Task: estimate the DFT-r2SCAN result for Ta substituting for Al at the Σ5 (310)[001] symmetric tilt grain boundary in L12 Al3Sc (1.89 solute atoms per nm²).
Answer: min. Ta-Al interatomic distance, d_min 2.64 Å, min. Ta-Sc interatomic distance, d_min 3.09 Å and Δδn (normal expansion, relative to clean GB) 0.06 Å